DFT results

AgH4GaO4 in No. 10 by PBE+D3(BJ) => density 4.433 g/cm³, mean distance to the nearest neighbour 1.226 Å, lattice constant a 4.532 Å, lattice constant b 3.172 Å, lattice constant c 6.401 Å, β of the conventional cell 90.96 °